Calculated properties

Crystal & Case & Method & Remark & O K-edge absorption cross section at the 1st of 2 peaks [Mb] & σ$_{peak}$ (O K-edge, 2nd of 2 peaks) [Mb] \\
\hline
reduced-density amorphous InGaZnO$_{4}$ (ρ = 4.75 g cm⁻³) & O atom (neighbours Ga at 1.83 Å (which has 4 O), Zn at 1.98 Å (4 O), In at 2.18 Å (3 O); 3.72 Å from the defect) at an O vacancy (charge 0; the missing O was bonded to 3 In; nearest metals In at 1.9 Å, In at 2.0 Å, In at 3.0 Å, Zn at 3.3 Å and In at 3.6 Å), 1 eV broadening, energy scale calibrated to ZnO's measured peak & LAK with a full core hole on r2SCAN geometries & not checked against measurements; a learned potential made the glass & 0.97 & 0.49 \\